At the r²SCAN level, an O atom (bonded to 3 Ga; 3.94 Å from the defect) at interstitial H (charge +1; as a hydroxyl; nearest metals Ga at 2.4 Å, Ga at 2.6 Å, Zn at 2.7 Å, Zn at 2.9 Å and In at 3.2 Å) in low-density amorphous structure of InGaZnO4 at 4.75 grams per cubic centimetre (remark: such values missed their lab check; a learned potential made the glass) shows a quadrupole coupling C_Q of ¹⁷O of 5.48 MHz and a field-gradient asymmetry η of 0.54.